Calculated properties

decomposition of adsorbed CHCHO to adsorbed HCO and adsorbed CH on the Ru(101̄5) surface by harmonic transition-state theory on rev-vdW-DF2 (remark: this method missed its lab check on barriers) → log10 of the forward rate coefficient in s⁻¹ at 200 °C 5.4, log10 of the forward rate coefficient in s⁻¹ at 300 °C 6.7, log10 of the forward rate coefficient in s⁻¹ at 400 °C 7.7, log10 of the backward rate constant in site⁻¹ s⁻¹ at 300 °C and unit coverages 1.4
reaction MoH2Cp2* → MoH2(cyclo[CCHCHCHCH])(Cp)* + H* on Mo(110) precovered with 1.7 (Cp) per nm², 1.75 nm² of surface per periodic cell by harmonic transition-state theory on optB88-vdW//rev-vdW-DF2 (remark: the same calculation in rev-vdW-DF2 missed its lab check on clean surfaces' barriers; may be too fast, as any rise to the separated fragments isn't counted) → log10 of the forward rate coefficient in s⁻¹ at 200 °C 3.6, log10 of the forward rate coefficient in s⁻¹ at 300 °C 5.3, log10 of the forward rate coefficient in s⁻¹ at 400 °C 6.4, log₁₀ of the reaction probability per gas-surface collision at 300 °C, without blocking by the layer 0.0